Relaxed structures from a DFT study of Co on Si's site at the perfect 60° dislocation in Si (Fd-3m)

They can include metastable forms and reference structures, such as a clean host or a free molecule. Learned potentials proposed many of the starting structures, and made any amorphous part.

The defect in the perfect supercell (CoSi575, charge -2), relaxed in r2SCAN:
576
Lattice="20.0042 -18.8602 0 20.0042 18.8602 0 0 0 15.3993" pbc="T T T"
Si 20.003 -16.501 0
Si 22.226 -15.715 0.001
Si 15.562 -13.353 0.001
Si 22.232 -13.356 0
Si 17.786 -12.568 0
Si 24.456 -12.57 0
Si 11.113 -10.212 0.001
Si 17.789 -10.212 0
Si 13.338 -9.428 0.001
Si 20.014 -9.427 -0.001
Si 13.338 -7.071 0.001
Si 20.02 -7.07 -0.001
Si 8.885 -6.287 0.001
Si 15.564 -6.287 0
Si 8.886 -3.931 0.001
Si 15.563 -3.93 0
Si 22.241 -3.927 -0.002
Si 4.435 -3.145 0.001
Si 11.111 -3.147 0.001
Si 17.787 -3.145 0
Si 4.438 -0.788 0.001
Si 11.112 -0.79 0.001
Si 17.785 -0.787 0
Si 24.459 -0.784 -0.001
Si 6.662 -0.005 0.001
Si 13.336 -0.007 0.001
Si 20.008 0 -0.001
Si 39.998 0 0
Si 13.336 2.35 0.001
Si 6.664 2.352 0.001
Si 20.005 2.358 0
Si 26.676 2.359 0
Si 33.341 2.365 0.001
Si 8.887 3.133 0.001
Si 15.559 3.135 0.002
Si 22.228 3.144 0
Si 28.898 3.15 0.001
Si 35.564 3.151 0
Si 8.89 5.489 0.001
Si 15.557 5.491 0.002
Si 22.224 5.503 0.001
Si 28.894 5.506 0.001
Si 11.113 6.265 0
Si 17.775 6.287 0
Si 24.447 6.288 0.001
Si 31.118 6.291 0.001
Si 24.443 8.646 0.001
Si 13.339 9.406 0.01
Si 19.99 9.432 -0.001
Si 26.667 9.432 0.001
Si 19.984 11.791 0
Si 26.664 11.789 0.002
Si 22.21 12.574 0.002
Si 22.215 14.931 0
Si 32.227 -6.285 1.829
Si 18.892 -15.714 1.925
Si 18.897 -13.356 1.925
Si 25.564 -13.36 1.925
Si 14.449 -12.569 1.926
Si 21.12 -12.57 1.925
Si 14.451 -10.212 1.926
Si 21.127 -10.212 1.923
Si 27.796 -10.216 1.922
Si 10 -9.428 1.926
Si 16.676 -9.428 1.925
Si 23.352 -9.426 1.922
Si 9.998 -7.071 1.927
Si 16.679 -7.071 1.925
Si 23.374 -7.069 1.914
Si 30.015 -7.063 1.919
Si 12.224 -6.287 1.927
Si 18.904 -6.286 1.924
Si 25.609 -6.287 1.902
Si 5.548 -3.929 1.926
Si 12.225 -3.93 1.926
Si 18.902 -3.929 1.924
Si 25.587 -3.928 1.917
Si 32.215 -3.923 1.878
Si 7.773 -3.146 1.926
Si 14.45 -3.146 1.926
Si 21.126 -3.143 1.923
Si 27.811 -3.147 1.906
Si 34.44 -3.147 1.91
Si 1.102 -0.787 1.924
Si 7.775 -0.789 1.926
Si 14.449 -0.79 1.926
Si 21.122 -0.785 1.924
Si 27.797 -0.787 1.921
Si 34.445 -0.786 1.917
Si 3.326 -0.002 1.925
Si 9.999 -0.006 1.926
Si 16.673 -0.004 1.926
Si 23.345 0 1.923
Si 30.016 0.006 1.916
Si 36.667 0.001 1.923
Si 3.332 2.357 1.925
Si 10 2.351 1.926
Si 16.671 2.353 1.928
Si 23.341 2.359 1.925
Si 30.007 2.363 1.927
Si 36.673 2.359 1.924
Si 5.554 3.142 1.925
Si 12.223 3.134 1.927
Si 18.892 3.144 1.925
Si 25.564 3.145 1.924
Si 32.23 3.15 1.925
Si 12.222 5.489 1.928
Si 18.887 5.502 1.925
Si 25.559 5.503 1.926
Si 32.23 5.506 1.927
Si 7.782 6.286 1.924
Si 14.445 6.271 1.929
Si 21.11 6.289 1.926
Si 27.782 6.291 1.926
Si 14.446 8.624 1.938
Si 21.104 8.647 1.925
Si 27.779 8.648 1.927
Si 10.011 9.439 1.916
Si 16.653 9.44 1.917
Si 23.328 9.432 1.926
Si 16.599 11.8 1.884
Si 23.324 11.789 1.926
Si 18.841 12.574 1.908
Si 25.549 12.574 1.926
Si 18.869 14.933 1.915
Si 21.097 15.715 1.923
Si 20.002 -16.502 3.85
Si 22.23 -13.358 3.85
Si 17.785 -12.571 3.85
Si 24.453 -12.573 3.849
Si 17.789 -10.213 3.85
Si 24.46 -10.214 3.848
Si 20.014 -9.428 3.849
Si 26.683 -9.429 3.847
Si 20.024 -7.071 3.845
Si 26.688 -7.07 3.847
Si 22.251 -6.286 3.841
Si 28.907 -6.284 3.847
Si 22.242 -3.928 3.846
Si 28.904 -3.925 3.844
Si 35.548 -3.924 3.841
Si 4.433 -3.145 3.85
Si 17.789 -3.146 3.85
Si 24.467 -3.146 3.843
Si 31.129 -3.15 3.829
Si 24.459 -0.787 3.847
Si 31.118 -0.788 3.843
Si 37.778 -0.784 3.848
Si 20.009 0 3.85
Si 26.682 -0.001 3.845
Si 33.34 0 3.846
Si 40.002 0 3.85
Si 26.676 2.358 3.849
Si 33.34 2.359 3.849
Si 8.889 3.14 3.85
Si 35.563 3.146 3.85
Si 8.891 5.499 3.85
Si 11.113 6.286 3.849
Si 17.774 6.292 3.849
Si 11.111 8.645 3.845
Si 17.765 8.652 3.846
Si 13.329 9.44 3.845
Si 19.989 9.435 3.848
Si 13.319 11.8 3.807
Si 19.966 11.793 3.839
Si 15.539 12.578 3.841
Si 22.198 12.574 3.845
Si 22.211 14.932 3.848
Si 17.768 15.717 3.847
Si 22.225 -15.716 3.85
Si 15.561 -13.357 3.85
Si 11.113 -10.212 3.851
Si 13.338 -9.428 3.851
Si 13.34 -7.071 3.851
Si 8.883 -6.287 3.852
Si 15.566 -6.288 3.851
Si 8.886 -3.93 3.851
Si 15.565 -3.931 3.85
Si 11.111 -3.146 3.851
Si 4.439 -0.787 3.85
Si 11.112 -0.79 3.851
Si 17.787 -0.789 3.85
Si 6.663 -0.003 3.85
Si 13.336 -0.005 3.851
Si 6.666 2.355 3.85
Si 13.336 2.352 3.852
Si 20.005 2.359 3.851
Si 15.558 3.138 3.854
Si 22.227 3.145 3.85
Si 28.897 3.149 3.85
Si 15.556 5.496 3.857
Si 22.223 5.504 3.851
Si 28.894 5.506 3.852
Si 24.446 6.289 3.85
Si 31.118 6.291 3.851
Si 24.44 8.647 3.851
Si 26.664 9.434 3.851
Si 26.66 11.791 3.852
Si 18.891 -15.716 5.775
Si 18.896 -13.357 5.775
Si 25.563 -13.359 5.775
Si 14.45 -12.571 5.775
Si 21.119 -12.572 5.775
Si 14.452 -10.213 5.775
Si 21.125 -10.214 5.775
Si 27.789 -10.216 5.775
Si 9.999 -9.427 5.775
Si 16.677 -9.429 5.775
Si 23.348 -9.428 5.774
Si 9.999 -7.071 5.775
Si 16.684 -7.072 5.775
Si 23.353 -7.07 5.774
Si 30.011 -7.069 5.775
Si 12.225 -6.287 5.775
Si 18.912 -6.288 5.774
Si 25.575 -6.286 5.774
Si 32.231 -6.286 5.778
Si 5.545 -3.929 5.775
Si 12.225 -3.931 5.775
Si 18.905 -3.931 5.774
Si 25.573 -3.928 5.773
Si 32.224 -3.927 5.771
Si 7.771 -3.145 5.775
Si 14.45 -3.147 5.775
Si 21.129 -3.145 5.774
Si 27.796 -3.143 5.773
Si 34.447 -3.143 5.774
Si 1.104 -0.785 5.775
Si 7.775 -0.788 5.775
Si 14.45 -0.791 5.775
Si 21.123 -0.787 5.774
Si 27.79 -0.785 5.774
Si 34.447 -0.784 5.774
Si 3.328 -0.001 5.775
Si 9.999 -0.003 5.775
Si 16.674 -0.005 5.775
Si 23.347 -0.002 5.774
Si 30.014 -0.002 5.772
Si 36.67 0.001 5.775
Si 3.332 2.357 5.775
Si 10 2.355 5.775
Si 16.672 2.352 5.776
Si 23.341 2.357 5.774
Si 30.008 2.358 5.774
Si 36.673 2.359 5.775
Si 5.555 3.143 5.775
Si 12.223 3.141 5.775
Si 18.891 3.147 5.775
Si 25.563 3.144 5.774
Si 32.23 3.146 5.775
Si 12.222 5.5 5.775
Si 18.886 5.507 5.775
Si 25.559 5.503 5.775
Si 32.23 5.504 5.775
Si 7.781 6.286 5.775
Si 14.441 6.293 5.776
Si 21.109 6.291 5.775
Si 27.78 6.294 5.774
Si 14.436 8.655 5.778
Si 21.1 8.65 5.776
Si 27.778 8.65 5.775
Si 10.006 9.432 5.775
Si 16.658 9.437 5.776
Si 23.325 9.433 5.776
Si 16.645 11.794 5.777
Si 23.31 11.791 5.776
Si 18.869 12.576 5.776
Si 25.54 12.574 5.776
Si 18.878 14.934 5.775
Si 21.102 15.717 5.775
Si 20.002 -16.502 7.701
Si 22.225 -15.716 7.7
Si 15.561 -13.356 7.7
Si 22.23 -13.358 7.7
Si 17.785 -12.571 7.7
Si 24.453 -12.572 7.7
Si 11.113 -10.212 7.699
Si 17.79 -10.213 7.7
Si 24.46 -10.214 7.7
Si 13.338 -9.428 7.7
Si 20.014 -9.428 7.701
Si 26.683 -9.428 7.702
Si 13.34 -7.071 7.699
Si 20.024 -7.071 7.704
Si 26.688 -7.07 7.702
Si 8.883 -6.287 7.699
Si 15.566 -6.288 7.699
Si 22.252 -6.286 7.707
Si 28.907 -6.283 7.703
Si 8.886 -3.93 7.7
Si 15.565 -3.931 7.699
Si 22.242 -3.928 7.701
Si 28.904 -3.925 7.702
Si 35.548 -3.923 7.708
Si 4.434 -3.145 7.701
Si 11.111 -3.146 7.699
Si 17.789 -3.147 7.699
Si 24.466 -3.146 7.703
Si 31.128 -3.147 7.711
Si 4.439 -0.787 7.701
Si 11.112 -0.79 7.699
Si 17.787 -0.79 7.699
Si 24.459 -0.786 7.7
Si 31.118 -0.786 7.702
Si 37.778 -0.784 7.702
Si 6.663 -0.002 7.7
Si 13.336 -0.006 7.698
Si 20.009 0 7.698
Si 26.681 -0.001 7.702
Si 33.34 0.001 7.703
Si 40.002 0 7.701
Si 6.666 2.356 7.7
Si 13.336 2.351 7.698
Si 20.005 2.359 7.699
Si 26.675 2.359 7.699
Si 33.34 2.359 7.701
Si 8.889 3.141 7.7
Si 15.558 3.14 7.698
Si 22.228 3.144 7.699
Si 35.563 3.146 7.701
Si 28.896 3.152 7.695
Si 8.891 5.499 7.7
Si 15.554 5.5 7.698
Si 22.223 5.503 7.699
Si 28.893 5.508 7.696
Si 11.112 6.287 7.701
Si 17.773 6.293 7.702
Si 24.446 6.289 7.699
Si 31.118 6.291 7.699
Si 11.111 8.646 7.705
Si 24.441 8.647 7.7
Si 17.764 8.653 7.706
Si 13.327 9.443 7.71
Si 19.988 9.435 7.704
Si 26.665 9.433 7.7
Si 19.965 11.793 7.714
Si 26.66 11.79 7.699
Si 15.539 12.579 7.712
Si 22.198 12.574 7.707
Si 22.212 14.932 7.703
Si 17.768 15.718 7.703
Si 13.318 11.803 7.751
Si 18.892 -15.714 9.626
Si 18.897 -13.356 9.626
Si 25.564 -13.359 9.625
Si 14.45 -12.569 9.625
Si 21.12 -12.57 9.625
Si 14.451 -10.212 9.625
Si 21.127 -10.212 9.626
Si 27.796 -10.215 9.627
Si 10 -9.428 9.624
Si 16.676 -9.428 9.625
Si 23.352 -9.426 9.627
Si 9.998 -7.071 9.624
Si 16.679 -7.071 9.625
Si 23.375 -7.068 9.635
Si 30.015 -7.061 9.633
Si 12.224 -6.287 9.624
Si 18.904 -6.286 9.625
Si 25.61 -6.286 9.646
Si 5.548 -3.929 9.625
Si 12.225 -3.931 9.624
Si 18.902 -3.929 9.624
Si 25.585 -3.927 9.629
Si 7.773 -3.146 9.625
Si 14.45 -3.147 9.623
Si 21.126 -3.143 9.624
Si 27.809 -3.146 9.639
Si 34.44 -3.146 9.638
Si 1.103 -0.786 9.627
Si 7.775 -0.789 9.625
Si 14.449 -0.79 9.623
Si 21.122 -0.785 9.624
Si 27.796 -0.785 9.626
Si 34.445 -0.785 9.631
Si 3.326 -0.001 9.626
Si 9.999 -0.006 9.624
Si 16.673 -0.004 9.623
Si 23.345 0 9.624
Si 30.013 0.014 9.625
Si 36.667 0.002 9.628
Si 3.332 2.357 9.625
Si 10 2.351 9.623
Si 16.671 2.353 9.622
Si 23.341 2.359 9.624
Si 30.005 2.368 9.618
Si 36.673 2.36 9.626
Si 5.555 3.142 9.625
Si 12.224 3.134 9.622
Si 18.892 3.144 9.623
Si 25.564 3.145 9.624
Si 32.23 3.151 9.624
Si 12.222 5.489 9.622
Si 18.887 5.502 9.625
Si 25.559 5.503 9.624
Si 32.23 5.507 9.624
Si 7.782 6.286 9.625
Si 14.443 6.278 9.626
Si 21.11 6.288 9.624
Si 27.782 6.291 9.624
Si 14.442 8.634 9.623
Si 21.104 8.647 9.627
Si 27.779 8.648 9.624
Si 10.011 9.44 9.634
Si 16.652 9.442 9.636
Si 23.328 9.432 9.626
Si 23.324 11.789 9.626
Si 18.84 12.575 9.646
Si 25.549 12.574 9.625
Si 18.871 14.934 9.634
Si 21.098 15.715 9.628
Si 32.225 -6.278 9.729
Si 32.212 -3.916 9.662
Si 16.597 11.801 9.67
Si 15.563 -13.353 11.55
Si 22.233 -13.355 11.55
Si 11.113 -10.212 11.55
Si 17.79 -10.211 11.55
Si 13.338 -9.428 11.55
Si 13.338 -7.071 11.549
Si 20.02 -7.07 11.55
Si 8.885 -6.287 11.55
Si 15.564 -6.287 11.549
Si 8.887 -3.931 11.55
Si 15.563 -3.93 11.549
Si 22.241 -3.927 11.549
Si 11.111 -3.147 11.549
Si 17.787 -3.145 11.549
Si 11.112 -0.79 11.549
Si 17.785 -0.788 11.548
Si 24.459 -0.784 11.549
Si 31.118 -0.777 11.544
Si 6.662 -0.005 11.55
Si 13.336 -0.007 11.548
Si 20.008 0 11.549
Si 13.336 2.349 11.548
Si 6.664 2.351 11.549
Si 20.005 2.358 11.549
Si 26.676 2.359 11.549
Si 33.342 2.366 11.548
Si 8.887 3.133 11.549
Si 15.559 3.135 11.547
Si 22.228 3.144 11.549
Si 28.898 3.149 11.548
Si 8.889 5.488 11.548
Si 15.557 5.491 11.549
Si 22.224 5.502 11.549
Si 28.894 5.506 11.549
Si 11.112 6.264 11.549
Si 24.447 6.288 11.549
Si 31.118 6.291 11.549
Si 26.667 9.432 11.55
Si 20.003 -16.5 11.551
Si 22.226 -15.715 11.55
Si 17.786 -12.568 11.55
Si 24.457 -12.569 11.55
Si 24.467 -10.209 11.552
Si 20.014 -9.427 11.55
Si 26.693 -9.42 11.553
Si 26.753 -7.061 11.577
Si 22.246 -6.285 11.551
Si 29.006 -6.279 11.604
Si 28.949 -3.917 11.558
Si 35.526 -3.915 11.584
Si 4.435 -3.145 11.55
Si 24.465 -3.143 11.55
Si 31.168 -3.122 11.623
Si 4.438 -0.788 11.55
Si 37.776 -0.784 11.555
Si 26.682 0 11.55
Si 33.338 0.013 11.554
Si 39.999 0.001 11.551
Si 35.564 3.152 11.551
Si 17.775 6.288 11.55
Si 11.114 8.618 11.551
Si 17.767 8.646 11.555
Si 24.443 8.646 11.55
Si 13.332 9.422 11.552
Si 19.99 9.432 11.552
Si 19.984 11.791 11.553
Si 26.664 11.789 11.55
Si 15.452 12.584 11.612
Si 22.21 12.574 11.55
Si 22.214 14.931 11.551
Si 17.752 15.717 11.556
Si 13.205 11.784 11.76
Si 18.895 -15.707 13.475
Si 18.9 -13.351 13.475
Si 25.56 -13.366 13.475
Si 14.45 -12.568 13.475
Si 21.123 -12.567 13.475
Si 14.451 -10.212 13.475
Si 21.128 -10.21 13.474
Si 27.782 -10.236 13.475
Si 10 -9.428 13.475
Si 16.675 -9.427 13.475
Si 23.352 -9.424 13.474
Si 9.999 -7.071 13.475
Si 16.678 -7.07 13.475
Si 23.366 -7.068 13.474
Si 30.246 -7.097 13.477
Si 12.224 -6.287 13.475
Si 18.904 -6.286 13.474
Si 25.594 -6.283 13.474
Si 32.236 -4.154 13.45
Si 5.548 -3.93 13.475
Si 12.225 -3.93 13.475
Si 18.901 -3.928 13.474
Si 25.585 -3.924 13.473
Si 7.773 -3.147 13.475
Si 14.449 -3.146 13.474
Si 21.125 -3.143 13.473
Si 27.81 -3.147 13.472
Si 34.354 -3.126 13.471
Si 1.103 -0.786 13.475
Si 7.774 -0.79 13.475
Si 14.449 -0.79 13.474
Si 21.122 -0.785 13.474
Si 27.798 -0.786 13.473
Si 34.452 -0.779 13.474
Si 3.326 -0.002 13.475
Si 9.998 -0.007 13.474
Si 16.672 -0.004 13.474
Si 23.345 0 13.473
Si 30.017 0.01 13.473
Si 36.667 0.015 13.475
Si 9.999 2.349 13.474
Si 3.33 2.355 13.475
Si 16.671 2.353 13.474
Si 23.341 2.359 13.474
Si 30.007 2.364 13.475
Si 36.68 2.368 13.475
Si 5.552 3.137 13.475
Si 12.223 3.129 13.474
Si 18.892 3.143 13.474
Si 25.564 3.145 13.474
Si 32.23 3.15 13.475
Si 12.223 5.483 13.474
Si 18.888 5.501 13.475
Si 25.56 5.503 13.475
Si 32.23 5.507 13.475
Si 7.779 6.271 13.474
Si 14.445 6.265 13.475
Si 21.111 6.288 13.475
Si 27.782 6.29 13.475
Si 14.44 8.619 13.476
Si 21.106 8.646 13.475
Si 27.78 8.648 13.475
Si 9.998 9.412 13.473
Si 16.651 9.44 13.475
Si 23.329 9.431 13.475
Co 12.227 10.751 13.477
Si 16.648 11.799 13.476
Si 23.324 11.789 13.475
Si 18.872 12.577 13.476
Si 25.55 12.573 13.475
Si 18.876 14.935 13.475
Si 21.101 15.716 13.475
Si 13.216 11.755 15.212
Si 29.003 -6.282 15.347
Si 31.175 -3.143 15.306
Si 15.453 12.579 15.342
Si 24.466 -10.21 15.397
Si 26.692 -9.422 15.396
Si 26.751 -7.063 15.371
Si 22.246 -6.285 15.397
Si 28.95 -3.921 15.386
Si 35.522 -3.919 15.362
Si 24.465 -3.143 15.396
Si 31.122 -0.791 15.395
Si 37.775 -0.785 15.395
Si 26.683 0 15.396
Si 33.337 0.011 15.393
Si 11.114 8.62 15.397
Si 17.767 8.646 15.396
Si 17.749 15.715 15.392
